According to r2SCAN+rVV10 with HSE06 band edges, ZnSiN2(010)/cubic ZnS(110) has a barrier height for holes going from the film to the substrate of -0.802 eV and a barrier height for electrons going from the substrate to the film of 0.673 eV.
At the r2SCAN+rVV10 with HSE06 band edges level, LiCl(100)/Cu3NbSe4(100) shows a barrier height for holes going from the film to the substrate of -3.22 eV and a barrier height for electrons going from the substrate to the film of 2.52 eV.
At the r2SCAN+rVV10 with HSE06 band edges level, CdCl2(0001)/ThO2(111), coincidence cell 2 shows a barrier height for holes going from the film to the substrate of -1.87 eV and a barrier height for electrons going from the substrate to the film of -3.04 eV.
At the r2SCAN+rVV10 with HSE06 band edges level, CaS(100)/MgO(100) shows a barrier height for holes going from the film to the substrate of 1.18 eV and a barrier height for electrons going from the substrate to the film of -2.11 eV.
According to r2SCAN+rVV10 with HSE06 band edges, Sr2Ge(001)/HfS2(0001) has a barrier height for holes going from the film to the substrate of 1.46 eV and a barrier height for electrons going from the substrate to the film of 0.394 eV.
At the r2SCAN+rVV10 with HSE06 band edges level, NaCl(110)/In6S7(100) shows a barrier height for holes going from the film to the substrate of -3.40 eV and a barrier height for electrons going from the substrate to the film of 2.58 eV.
At the r2SCAN+rVV10 with HSE06 band edges level, SiO2(001) (I-42d)/AlP(100) shows a barrier height for holes going from the film to the substrate of -3.55 eV and a barrier height for electrons going from the substrate to the film of 2.01 eV.
At the r2SCAN+rVV10 with HSE06 band edges level, GaSb(111)A/BaMg2Bi2(0001), coincidence cell 2 shows a barrier height for holes going from the film to the substrate of 0.0542 eV and a barrier height for electrons going from the substrate to the film of 0.0984 eV.
According to r2SCAN+rVV10 with HSE06 band edges, TiO2(112) (I41/amd)/SrCN2(01-12) has a barrier height for holes going from the film to the substrate of -1.31 eV and a barrier height for electrons going from the substrate to the film of -2.13 eV.
At the r2SCAN+rVV10 with HSE06 band edges level, LiCl(100)/LiRhO2(0001) shows a barrier height for holes going from the film to the substrate of -2.25 eV and a barrier height for electrons going from the substrate to the film of 2.26 eV.
According to r2SCAN+rVV10 with HSE06 band edges, rhombohedral Al2O3(0001)/LiCoO2(0001) has a barrier height for holes going from the film to the substrate of -0.256 eV and a barrier height for electrons going from the substrate to the film of 3.69 eV.
According to r2SCAN+rVV10 with HSE06 band edges, SrF2(111)/HfS2(0001) has a barrier height for holes going from the film to the substrate of -2.25 eV and a barrier height for electrons going from the substrate to the film of 4.98 eV.
At the r2SCAN+rVV10 with HSE06 band edges level, LiF(100)/Bi2Ti4O11(201) shows a barrier height for holes going from the film to the substrate of -2.31 eV and a barrier height for electrons going from the substrate to the film of 5.98 eV.
At the r2SCAN+rVV10 with HSE06 band edges level, PbZrO3(001)/SnF4(001) shows a barrier height for holes going from the film to the substrate of 4.80 eV and a barrier height for electrons going from the substrate to the film of 2.79 eV.
At the r2SCAN+rVV10 with HSE06 band edges level, BaSe(100)/LaBr3(11-20) shows a barrier height for holes going from the film to the substrate of 2.97 eV and a barrier height for electrons going from the substrate to the film of 1.23 eV.
According to r2SCAN+rVV10 with HSE06 band edges, MgWO4(010)/SrCaSi(100) has a barrier height for holes going from the film to the substrate of -4.36 eV and a barrier height for electrons going from the substrate to the film of -0.388 eV.
According to r2SCAN+rVV10 with HSE06 band edges, BaO(100)/ZnCN2(110) has a barrier height for holes going from the film to the substrate of 2.32 eV and a barrier height for electrons going from the substrate to the film of 0.625 eV.
According to r2SCAN+rVV10 with HSE06 band edges, RbSmS2(10-14)/Zn2SnO4(001) [spinel (100)] (remark: 4f levels left out) has a barrier height for holes going from the film to the substrate of 1.36 eV and a barrier height for electrons going from the substrate to the film of 1.63 eV.
According to r2SCAN+rVV10 with HSE06 band edges, SrMoO4(112)/RbHoO2(10-14) (remark: 4f levels left out) has a barrier height for holes going from the film to the substrate of -1.55 eV and a barrier height for electrons going from the substrate to the film of -1.43 eV.
According to r2SCAN+rVV10 with HSE06 band edges, Ag3AsS3(11-20)/TlErS2(0001) (remark: 4f levels left out) has a barrier height for holes going from the film to the substrate of -0.581 eV and a barrier height for electrons going from the substrate to the film of -0.617 eV.
According to r2SCAN+rVV10 with HSE06 band edges, SrCl2(111)/Ba3P2O8(0001) has a barrier height for holes going from the film to the substrate of -2.52 eV and a barrier height for electrons going from the substrate to the film of -2.93 eV.
According to r2SCAN+rVV10 with HSE06 band edges, MgO(100)/ZnSe(110) has a barrier height for holes going from the film to the substrate of -0.100 eV and a barrier height for electrons going from the substrate to the film of 4.25 eV.
According to r2SCAN+rVV10 with HSE06 band edges, KF(100)/PbSe(100) has a barrier height for holes going from the film to the substrate of -4.51 eV and a barrier height for electrons going from the substrate to the film of 3.58 eV.
According to r2SCAN+rVV10 with HSE06 band edges, orthorhombic SrZrO3(001)/LaYO3(100) has a barrier height for holes going from the film to the substrate of -0.504 eV and a barrier height for electrons going from the substrate to the film of -1.56 eV.
At the r2SCAN+rVV10 with HSE06 band edges level, LiCl(100)/K3AuO(110), coincidence cell 2 shows a barrier height for holes going from the film to the substrate of -4.22 eV and a barrier height for electrons going from the substrate to the film of 2.27 eV.
At the r2SCAN+rVV10 with HSE06 band edges level, Pn-3m Ag2O(100) on P4/nmm PrOI(001) (remark: 4f levels left out) shows a barrier height for holes going from the film to the substrate of 2.02 eV and a barrier height for electrons going from the substrate to the film of -1.27 eV.
According to r2SCAN+rVV10 with HSE06 band edges, BeO(10-10)/MgB4(001) has a barrier height for holes going from the film to the substrate of -4.92 eV and a barrier height for electrons going from the substrate to the film of 4.00 eV.
According to r2SCAN+rVV10 with HSE06 band edges, Fm-3m CaTe(100) on P63/m LaBr3(11-20) has a barrier height for holes going from the film to the substrate of 2.43 eV and a barrier height for electrons going from the substrate to the film of 0.0555 eV.
At the r2SCAN+rVV10 with HSE06 band edges level, P21/c La2SiO5(010) on R-3m YOF(0001) shows a barrier height for holes going from the film to the substrate of 0.507 eV and a barrier height for electrons going from the substrate to the film of 0.0890 eV.
According to r2SCAN+rVV10 with HSE06 band edges, P-6m2 InSe(0001) on R-3m RbLuS2(0001) has a barrier height for holes going from the film to the substrate of -1.29 eV and a barrier height for electrons going from the substrate to the film of -3.42 eV.
According to r2SCAN+rVV10 with HSE06 band edges, BaF2(110)/Sr3BiN(110) has a barrier height for holes going from the film to the substrate of -7.05 eV and a barrier height for electrons going from the substrate to the film of 1.06 eV.
At the r2SCAN+rVV10 with HSE06 band edges level, AlP(110)/Ba2TiO4(10-1) shows a barrier height for holes going from the film to the substrate of 1.91 eV and a barrier height for electrons going from the substrate to the film of -1.59 eV.